Simulation summary

Crystal & Space group & Method & Interband ε2 averaged over 800–2500 nm \\
\hline
Fe2P & P-62m, no. 189 & r²SCAN & 36 \\
C2GaV5 & Immm, no. 71 & r²SCAN & 45 \\